Simulation summary

Ag3Te (space group P63/mmc), (0001) surface, 4.7 Å film by mBEEF (remark: doubtful: it includes the strain energy of another functional's geometry) -> surface energy γ 0.51 J/m2
monoclinic Cr$_{2}$Sc$_{2}$CSi$_{2}$ (100) (space group No. 12), 4.2 Å film by SevenNet-0 (machine-learned potential) -> surface energy γ 2.57 J/m2
rhombohedral Zn$_{3}$CdSe$_{2}$Te$_{2}$ (11$\bar{2}$0) (space group No. 160), 10.5 Å film by HISS (remark: doubtful: it includes the strain energy of another functional's geometry) -> surface energy γ 0.31 J/m2
rhombohedral PtKF$_{6}$ (11$\bar{2}$0) (space group No. 148), 11.2 Å film by LDA (remark: doubtful: it includes the strain energy of another functional's geometry) -> surface energy γ 0.29 J/m2
tetragonal VLaO$_{4}$ (100) (space group No. 125), 5.7 Å film by PBEsol -> surface energy γ 0.44 J/m2
orthorhombic CoMgAs (110) (space group No. 62), 6.7 Å film by r2SCAN+rVV10 (remark: doubtful: it includes the strain energy of another functional's geometry) -> surface energy γ 1.50 J/m2
orthorhombic In$_{2}$IrLa (001) (space group No. 63), 4.1 Å film by PBEsol -> surface energy γ 1.25 J/m2
Er2O2Se (space group P-3m1), (11-20) surface, 3.7 Å film by PET-OMat-S (machine-learned potential) -> surface energy γ 0.90 J/m2